DFT results

According to r2SCAN, the VPd5(010) surface [No. 65] (17.1-Å-thick slab) has a mean density of states in a window of roughly ±0.2 eV centred on E_F of 0.967 states/eV per atom, a spin polarisation in the vicinity of the Fermi level of 39.92 % and a maximum atom-resolved spin moment of 1.564 μ_B.
According to r2SCAN, the (101) surface of SrNi2Si2 [I4/mmm] (3.7 Å film) has an electron work function of 4.55 eV.
At the rVV10 level, a 2D slab of Mo3S2Se3Te [No. 8] (N = 2 layers) shows an electron band mass of 0.60 m_0.
At the MS1 level, the (10-10) surface of YRu2 [P63/mmc] (13.5 Å film) shows an electron work function of 2.95 eV.
At the r2SCAN level, a (110)-oriented film of TiMnIrZn (ca. 8 Å thick, outermost titanium exchanged for tantalum) shows a magnetic moment of 0.75 Bohr magnetons per atom.
At the r2SCAN level, an Al-for-Ge substitution (site 2 of 2) in Co2Ge3O8 [No. 12] (1 in every 6 substituted) shows a total spin moment m_s of the cell of 13 μ_B.
According to HSE06, a Co-for-Ga substitution in Sr3Ga3Ge2NbO14 [No. 150] (1 in every 6 substituted) (remark: doubtful: two programs disagree under PBEsol) has a theoretical ε(lowest unoccupied) − ε(highest occupied) of 3.638 eV, a total spin moment m_s of the cell of 4 μ_B and a maximum atom-resolved spin moment of 3.066 μ_B.
According to HSE06, a Ni-for-Au substitution in Rh3AuZn4 [No. 47] (1 in every 4 substituted) has a substitution energy of 0.25 eV.